Calculations on the reaction O-H* + (O)2WCl3* → (O)3WCl2* + HCl (later ligand exchange; following O-H* + WCl5 → O-WCl4* + HCl and then O-H* + O-WCl4* → (O)2WCl3* + HCl; the grafted W is bonded to two O of the surface) on amorphous SiO2 with an areal OH density of 4.1 groups/nm² (1.45 nm² simulation cell) with HSE06-D3(BJ)//r²SCAN+rVV10 with a ωB97M-V cluster correction (remark: r2SCAN+rVV10 missed its lab check on barriers; may be largely strain; one patch of a glass that a learned potential made) yield a ΔE‡ of 1.34 eV and a reverse barrier from the adsorbed products of 0.57 eV.